Calculated properties

According to r²SCAN+SOC, ZnAg4Sc5 (space group P4/mmm) (uniaxial [110] strain of -1.5%) has a density of electronic states g(E) within roughly 0.2 eV on either side of the Fermi level of 0.734 states/eV per atom.
At the r²SCAN level, Ti2FeN (space group P63/mmc) (remark: doubtful) shows a formation energy per atom of -0.93 eV/atom.
According to optB86b-vdW+SOC, Fe2WCSn (space group P4/mmm) ((001)-plane biaxial strain: +2%) has a density of electronic states g(E) within roughly 0.2 eV on either side of the Fermi level of 0.655 states/eV per atom, a largest local spin magnetic moment μ_spin of 1.831 Bohr magnetons and a maximum on-site orbital magnetic moment (absolute value) of 0.079 Bohr magnetons.
At the r²SCAN level, Zn2SiO4 (space group I-42d) (at 7.5 GPa) shows a calculated E_gap of 3.65 eV. In the lab, Zn2SiO4 (willemite, R-3) at ambient pressure shows a band gap of 5.4 eV.
At the r²SCAN+rVV10 level, NaLiMnS2 (space group Cm) shows a net magnetization of 0.00 μB per atom.
At the HSE level, Y2NdO4Cl (space group P4/mmm) shows a net magnetization of 0.38 μB per atom.
According to vdW-DF-cx, V3Ta4 (space group P6/mmm) has a density of electronic states g(E) within roughly 0.2 eV on either side of the Fermi level of 1.079 states/eV per atom.
At the GGA-PBEsol level, Fe6SnSi (space group P4/mmm) (+1.2% uniaxial strain along [110]) shows an average volume per atom of 11.9 A^3/atom.
At the r²SCAN level, Mo4C3 (space group R-3m) shows an average volume per atom of 11.4 A^3/atom.
At the PET-OMat-S (machine-learned potential) level, Sn4Ni5Cu3Zr4 (space group P-43m) (remark: without LO-TO splitting) shows a highest Γ-point phonon frequency of 219 cm⁻¹.
According to PET-OMat-S (machine-learned potential), Na2CN2 (space group C2/m) ((001)-plane biaxial strain: -1%) has a strain energy of 0.646 meV per atom and a mean in-plane stress σ∥ (positive = tensile) of -0.789 GPa.
At the r²SCAN level, PtCu5 (space group C2/m) shows a formation energy per atom of -0.08 eV/atom.
According to PET-OMat-S (machine-learned potential), NbCo2Ge2 (space group I4/mmm) has a modulus of rigidity (Hill average) of 61.16 GPa, an E_Hill of 164.0 GPa, an elastic modulus C11 of 240.4 GPa, an elastic modulus C12 of 137.4 GPa, an elastic modulus C13 of 131.3 GPa and an elastic modulus C33 of 267.5 GPa.
At the r²SCAN+rVV10 level, Sr4Ba2N3H3 (space group C2/m) (ε_biax = +1.5% in the (010) plane, all other strains zero) shows a conduction-band effective mass of 0.59 m_0.
According to GGA-PBEsol, SnZnNa2Cl6 (space group R3) has a volumetric mass density of 3.021 g/cm3, a mean nearest-neighbour distance of 2.545 Å, an a-axis lattice constant of 6.814 Å, a c lattice constant of 18.16 Å and a Zn-site bond length averaged over the 6 nearest neighbours of 2.468 Å.
According to GGA-PBEsol, Mo3Ir2Ni (space group P-6m2) has a density of electronic states g(E) within roughly 0.2 eV on either side of the Fermi level of 0.884 states/eV per atom, a modulus of rigidity (Hill average) of 119.8 GPa, an E_Hill of 317.4 GPa, an elastic modulus C11 of 442.6 GPa, an elastic modulus C12 of 270.8 GPa and an elastic modulus C13 of 190.5 GPa.